Computed values

| Crystal | System | Method | Result |
|---|---|---|---|
| isolated neutral P–Pt diatomic system | energetically most favorable electronic state identified | scalar-relativistic r2SCAN | energy gap between the two lowest electronic configurations found at 0.25 Å 0.72 eV; energy gap between the two lowest electronic configurations found at 0.35 Å 0.36 eV; energy gap between the two lowest electronic configurations found at 0.6 Å 0.41 eV; energy gap between the two lowest electronic configurations found at 0.7 Å 0.07 eV; energy gap between the two lowest electronic configurations found at 0.9 Å 0.91 eV; energy gap between the two lowest electronic configurations found at 1.1 Å 0.46 eV |
| an isolated pair of neutral Mn and Kr atoms | lowest electronic state found | scalar-relativistic r2SCAN | energy gap between the two lowest electronic configurations found at 1 Å 0.52 eV; energy gap between the two lowest electronic configurations found at 1.1 Å 0.62 eV; energy gap between the two lowest electronic configurations found at 1.2 Å 0.67 eV; energy gap between the two lowest electronic configurations found at 1.3 Å 0.53 eV; energy gap between the two lowest electronic configurations found at 1.4 Å 0.30 eV; energy gap between the two lowest electronic configurations found at 1.5 Å 0.17 eV |
| an isolated pair of neutral Mo and Hf atoms | lowest electronic state found | scalar-relativistic r2SCAN | energy gap between the two lowest electronic configurations found at 2.2 Å 0.31 eV |
| an isolated pair of neutral K and Ba atoms | lowest electronic state found | scalar-relativistic r2SCAN | energy gap between the two lowest electronic configurations found at 1.8 Å 0.09 eV; energy gap between the two lowest electronic configurations found at 2 Å 0.14 eV; energy gap between the two lowest electronic configurations found at 2.2 Å 0.38 eV; energy gap between the two lowest electronic configurations found at 2.4 Å 0.29 eV; energy gap between the two lowest electronic configurations found at 2.6 Å 0.19 eV; energy gap between the two lowest electronic configurations found at 2.8 Å 0.18 eV |
| isolated neutral He–S diatomic system | energetically most favorable electronic state identified | scalar-relativistic r2SCAN | energy gap between the two lowest electronic configurations found at 2.6 Å 0.12 eV; energy gap between the two lowest electronic configurations found at 2.8 Å 0.07 eV |
| isolated neutral Mo–Cd diatomic system | energetically most favorable electronic state identified | scalar-relativistic r2SCAN | energy gap between the two lowest electronic configurations found at 0.4 Å 0.06 eV; energy gap between the two lowest electronic configurations found at 0.6 Å 0.77 eV; energy gap between the two lowest electronic configurations found at 0.7 Å 0.31 eV; energy gap between the two lowest electronic configurations found at 0.8 Å 0.37 eV; energy gap between the two lowest electronic configurations found at 0.9 Å 0.67 eV; energy gap between the two lowest electronic configurations found at 1 Å 0.87 eV |
| isolated neutral Ba–Pb diatomic system | energetically most favorable electronic state identified | scalar-relativistic r2SCAN | energy gap between the two lowest electronic configurations found at 2.6 Å 0.33 eV; energy gap between the two lowest electronic configurations found at 2.8 Å 0.01 eV |
| an isolated pair of neutral Mo and Pt atoms | lowest electronic state found | scalar-relativistic r2SCAN | energy gap between the two lowest electronic configurations found at 0.9 Å 0.30 eV; energy gap between the two lowest electronic configurations found at 1 Å 0.46 eV; energy gap between the two lowest electronic configurations found at 1.1 Å 0.18 eV; energy gap between the two lowest electronic configurations found at 1.2 Å 0.16 eV; energy gap between the two lowest electronic configurations found at 1.3 Å 0.13 eV; energy gap between the two lowest electronic configurations found at 1.4 Å 0.20 eV |
| isolated neutral Mg–Sr diatomic system | energetically most favorable electronic state identified | scalar-relativistic r2SCAN | energy gap between the two lowest electronic configurations found at 2.8 Å 0.14 eV; energy gap between the two lowest electronic configurations found at 3 Å 0.11 eV; energy gap between the two lowest electronic configurations found at 3.25 Å 0.39 eV; energy gap between the two lowest electronic configurations found at 3.5 Å 0.63 eV; energy gap between the two lowest electronic configurations found at 3.75 Å 0.84 eV |
| an isolated pair of neutral Ru and Bi atoms | lowest electronic state found | scalar-relativistic r2SCAN | energy gap between the two lowest electronic configurations found at 1.5 Å 0.75 eV; energy gap between the two lowest electronic configurations found at 1.6 Å 0.77 eV; energy gap between the two lowest electronic configurations found at 1.8 Å 0.20 eV; energy gap between the two lowest electronic configurations found at 2 Å 0.33 eV; energy gap between the two lowest electronic configurations found at 2.2 Å 0.11 eV; energy gap between the two lowest electronic configurations found at 2.4 Å 0.01 eV |
| isolated neutral Mg–Hf diatomic system | energetically most favorable electronic state identified | scalar-relativistic r2SCAN | energy gap between the two lowest electronic configurations found at 0.7 Å 0.99 eV; energy gap between the two lowest electronic configurations found at 0.8 Å 0.84 eV; energy gap between the two lowest electronic configurations found at 0.9 Å 0.13 eV; energy gap between the two lowest electronic configurations found at 1 Å 0.46 eV; energy gap between the two lowest electronic configurations found at 1.1 Å 0.92 eV; energy gap between the two lowest electronic configurations found at 1.2 Å 0.63 eV |
| isolated neutral Lu–Ir diatomic system | energetically most favorable electronic state identified | scalar-relativistic r2SCAN | energy gap between the two lowest electronic configurations found at 1.6 Å 0.83 eV |
| isolated neutral Sc–Y diatomic system | energetically most favorable electronic state identified | scalar-relativistic r2SCAN | energy gap between the two lowest electronic configurations found at 2 Å 0.07 eV; energy gap between the two lowest electronic configurations found at 2.2 Å 0.05 eV; energy gap between the two lowest electronic configurations found at 2.4 Å 0.02 eV |
| isolated neutral Ti–Xe diatomic system | energetically most favorable electronic state identified | scalar-relativistic r2SCAN | energy gap between the two lowest electronic configurations found at 0.35 Å 0.96 eV; energy gap between the two lowest electronic configurations found at 0.6 Å 0.25 eV; energy gap between the two lowest electronic configurations found at 1 Å 0.11 eV; energy gap between the two lowest electronic configurations found at 1.1 Å 0.23 eV; energy gap between the two lowest electronic configurations found at 1.2 Å 0.87 eV; energy gap between the two lowest electronic configurations found at 1.3 Å 0.24 eV |
| isolated neutral Br–Ru diatomic system | energetically most favorable electronic state identified | scalar-relativistic r2SCAN | energy gap between the two lowest electronic configurations found at 1.3 Å 0.12 eV; energy gap between the two lowest electronic configurations found at 1.4 Å 0.20 eV; energy gap between the two lowest electronic configurations found at 1.5 Å 0.20 eV; energy gap between the two lowest electronic configurations found at 1.6 Å 0.57 eV; energy gap between the two lowest electronic configurations found at 1.8 Å 0.61 eV; energy gap between the two lowest electronic configurations found at 2 Å 0.29 eV |
| isolated neutral F–Ar diatomic system | energetically most favorable electronic state identified | scalar-relativistic r2SCAN | energy gap between the two lowest electronic configurations found at 2.2 Å 0.85 eV; energy gap between the two lowest electronic configurations found at 2.4 Å 0.46 eV |
| an isolated pair of neutral Ge and Xe atoms | lowest electronic state found | scalar-relativistic r2SCAN | energy gap between the two lowest electronic configurations found at 3 Å 0.80 eV |
| isolated neutral Li–Nb diatomic system | energetically most favorable electronic state identified | scalar-relativistic r2SCAN | energy gap between the two lowest electronic configurations found at 0.1 Å 0.59 eV; energy gap between the two lowest electronic configurations found at 0.125 Å 0.49 eV; energy gap between the two lowest electronic configurations found at 0.15 Å 0.35 eV; energy gap between the two lowest electronic configurations found at 0.2 Å 0.19 eV; energy gap between the two lowest electronic configurations found at 0.25 Å 0.13 eV; energy gap between the two lowest electronic configurations found at 0.3 Å 0.03 eV |
| an isolated pair of neutral Pd and W atoms | lowest electronic state found | scalar-relativistic r2SCAN | energy gap between the two lowest electronic configurations found at 1.6 Å 0.14 eV; energy gap between the two lowest electronic configurations found at 1.8 Å 0.56 eV; energy gap between the two lowest electronic configurations found at 2 Å 0.22 eV; energy gap between the two lowest electronic configurations found at 2.2 Å 0.03 eV |
| isolated neutral Ne–Au diatomic system | energetically most favorable electronic state identified | scalar-relativistic r2SCAN | energy gap between the two lowest electronic configurations found at 0.25 Å 0.65 eV; energy gap between the two lowest electronic configurations found at 0.3 Å 0.12 eV; energy gap between the two lowest electronic configurations found at 0.35 Å 0.66 eV; energy gap between the two lowest electronic configurations found at 0.4 Å 0.34 eV; energy gap between the two lowest electronic configurations found at 0.6 Å 0.90 eV; energy gap between the two lowest electronic configurations found at 0.7 Å 0.87 eV |
| an isolated pair of neutral H and C atoms | lowest electronic state found | scalar-relativistic r2SCAN | energy gap between the two lowest electronic configurations found at 0.15 Å 0.99 eV; energy gap between the two lowest electronic configurations found at 0.2 Å 0.33 eV; energy gap between the two lowest electronic configurations found at 0.25 Å 0.11 eV; energy gap between the two lowest electronic configurations found at 0.3 Å 0.08 eV; energy gap between the two lowest electronic configurations found at 0.35 Å 0.10 eV; energy gap between the two lowest electronic configurations found at 0.4 Å 0.14 eV |
| an isolated pair of neutral H and Y atoms | lowest electronic state found | scalar-relativistic r2SCAN | energy gap between the two lowest electronic configurations found at 0.6 Å 0.28 eV; energy gap between the two lowest electronic configurations found at 0.7 Å 0.62 eV; energy gap between the two lowest electronic configurations found at 0.8 Å 0.83 eV; energy gap between the two lowest electronic configurations found at 0.9 Å 0.85 eV; energy gap between the two lowest electronic configurations found at 1 Å 0.79 eV; energy gap between the two lowest electronic configurations found at 1.1 Å 0.68 eV |
| isolated neutral Rh–Pt diatomic system | energetically most favorable electronic state identified | scalar-relativistic r2SCAN | energy gap between the two lowest electronic configurations found at 2 Å 0.48 eV; energy gap between the two lowest electronic configurations found at 2.2 Å 0.21 eV |
| isolated neutral Li–V diatomic system | energetically most favorable electronic state identified | scalar-relativistic r2SCAN | energy gap between the two lowest electronic configurations found at 0.3 Å 0.08 eV; energy gap between the two lowest electronic configurations found at 0.35 Å 0.24 eV; energy gap between the two lowest electronic configurations found at 0.4 Å 0.69 eV; energy gap between the two lowest electronic configurations found at 0.8 Å 0.96 eV; energy gap between the two lowest electronic configurations found at 0.9 Å 0.47 eV; energy gap between the two lowest electronic configurations found at 1 Å 0.08 eV |
| isolated neutral Ca–Co diatomic system | energetically most favorable electronic state identified | scalar-relativistic r2SCAN | energy gap between the two lowest electronic configurations found at 1.8 Å 0.61 eV; energy gap between the two lowest electronic configurations found at 2 Å 0.87 eV |
| an isolated pair of neutral Mg and I atoms | lowest electronic state found | scalar-relativistic r2SCAN | energy gap between the two lowest electronic configurations found at 0.4 Å 0.41 eV; energy gap between the two lowest electronic configurations found at 0.5 Å 0.35 eV; energy gap between the two lowest electronic configurations found at 0.6 Å 0.57 eV |
| an isolated pair of neutral As and Mo atoms | lowest electronic state found | scalar-relativistic r2SCAN | energy gap between the two lowest electronic configurations found at 0.3 Å 0.97 eV; energy gap between the two lowest electronic configurations found at 0.35 Å 0.12 eV; energy gap between the two lowest electronic configurations found at 0.4 Å 0.16 eV; energy gap between the two lowest electronic configurations found at 0.5 Å 0.58 eV; energy gap between the two lowest electronic configurations found at 1.2 Å 0.05 eV; energy gap between the two lowest electronic configurations found at 1.3 Å 0.29 eV |
| isolated neutral Mn–La diatomic system | energetically most favorable electronic state identified | scalar-relativistic r2SCAN | energy gap between the two lowest electronic configurations found at 0.3 Å 0.77 eV; energy gap between the two lowest electronic configurations found at 0.4 Å 0.99 eV; energy gap between the two lowest electronic configurations found at 0.45 Å 0.62 eV; energy gap between the two lowest electronic configurations found at 0.5 Å 0.91 eV; energy gap between the two lowest electronic configurations found at 0.6 Å 0.76 eV; energy gap between the two lowest electronic configurations found at 1.4 Å 0.92 eV |
| an isolated pair of neutral Ne and Ta atoms | lowest electronic state found | scalar-relativistic r2SCAN | energy gap between the two lowest electronic configurations found at 0.25 Å 0.86 eV; energy gap between the two lowest electronic configurations found at 0.3 Å 0.43 eV; energy gap between the two lowest electronic configurations found at 0.35 Å 0.20 eV; energy gap between the two lowest electronic configurations found at 0.4 Å 0.22 eV; energy gap between the two lowest electronic configurations found at 0.45 Å 0.25 eV; energy gap between the two lowest electronic configurations found at 0.5 Å 0.34 eV |
| an isolated pair of neutral S and Co atoms | lowest electronic state found | scalar-relativistic r2SCAN | energy gap between the two lowest electronic configurations found at 1.8 Å 0.73 eV |
| an isolated pair of neutral P and Cu atoms | lowest electronic state found | scalar-relativistic r2SCAN | energy gap between the two lowest electronic configurations found at 0.3 Å 0.66 eV; energy gap between the two lowest electronic configurations found at 0.6 Å 0.67 eV; energy gap between the two lowest electronic configurations found at 0.7 Å 0.17 eV; energy gap between the two lowest electronic configurations found at 0.8 Å 0.22 eV; energy gap between the two lowest electronic configurations found at 0.9 Å 0.63 eV; energy gap between the two lowest electronic configurations found at 1 Å 0.38 eV |
| isolated neutral Mn–Pd diatomic system | energetically most favorable electronic state identified | scalar-relativistic r2SCAN | energy gap between the two lowest electronic configurations found at 1 Å 0.01 eV; energy gap between the two lowest electronic configurations found at 1.1 Å 0.01 eV; energy gap between the two lowest electronic configurations found at 1.2 Å 0.33 eV; energy gap between the two lowest electronic configurations found at 1.3 Å 0.24 eV; energy gap between the two lowest electronic configurations found at 1.4 Å 0.25 eV; energy gap between the two lowest electronic configurations found at 1.5 Å 0.59 eV |